- InSbSeS2 (space group R3m): r²SCAN+rVV10 magnetization M 0.00 μB per atom
- HfAl2ZnN4 (space group No. 31): r²SCAN magnetization M 0.00 μB per atom
- PaAcO4 (space group No. 166): r²SCAN magnetization M 0.00 μB per atom
- CaTiO2 (space group P63/mmc): r²SCAN+U magnetization M 0.00 μB per atom
- wurtzite CuCl (space group P63mc): r²SCAN magnetization M 0.00 μB per atom
- MnMg6O8 (space group No. 225): HSE06 magnetization M 0.00 μB per atom
- MgAuSb (space group I-4c2): r²SCAN+rVV10 magnetization M 0.00 μB per atom
- Cu3Be2B6O14 (space group P-43m): r²SCAN+U (remark: the magnetic order is undecided) magnetization M 0.00 μB per atom
- Ga9Zn5Ge5BN20 (space group No. 82): r²SCAN magnetization M 0.00 μB per atom
- BiCuPdMg (space group No. 216): r²SCAN magnetization M 0.00 μB per atom
- SnLi3Ge2 (space group No. 63): r²SCAN+rVV10 magnetization M 0.00 μB per atom
- ZnCuMg (space group No. 74): r²SCAN magnetization M 0.00 μB per atom
- HgCdZn (space group C2/c): r²SCAN+rVV10 magnetization M 0.00 μB per atom
- AlSiS3 (space group No. 2): HSE06+D3 magnetization M 0.00 μB per atom
- CoO2 (space group No. 58): r²SCAN magnetization M 0.33 μB per atom
- Cs6GaSb3 (space group P63/mmc): HSE06+D3 magnetization M 0.00 μB per atom
- Sc6HfTa2C6N3 (space group P-3m1): r²SCAN magnetization M 0.00 μB per atom
- Mo4SiO8 (space group No. 216): r²SCANh magnetization M 0.00 μB per atom
- Rh2Li3 (space group No. 194): r²SCAN (remark: the magnetic order is undecided) magnetization M 0.00 μB per atom
- Ti2Te (space group No. 129): r²SCAN+rVV10 magnetization M 0.00 μB per atom
- Mn2MgLiGeAs (space group No. 25): r²SCAN magnetization M 0.00 μB per atom
- Zn3Hg2Se5 (space group No. 44): r²SCAN+rVV10 magnetization M 0.00 μB per atom
- V2TaSi6 (space group No. 21): revTPSS magnetization M 0.00 μB per atom
- AlCu2O4 (space group No. 10): r²SCAN+U magnetization M 0.00 μB per atom
- Bi2S3 (space group No. 62): HSE06+D3 magnetization M 0.00 μB per atom
- NbBa2O4 (space group No. 123): r²SCAN magnetization M 0.00 μB per atom
- AgO (space group No. 131): HSE06 magnetization M 0.00 μB per atom
- Mo2MgS4 (space group No. 2): HSE06 magnetization M 0.00 μB per atom
- ZnGa10Al2As2Se13 (space group Cm): r²SCAN+rVV10 magnetization M 0.00 μB per atom
- Ag2ZnSiTe4 (space group I-4): r²SCAN+rVV10 magnetization M 0.00 μB per atom
- half-Heusler PtScSb (space group No. 216): r²SCAN magnetization M 0.00 μB per atom
- Y3CO (space group No. 70): r²SCAN magnetization M 0.00 μB per atom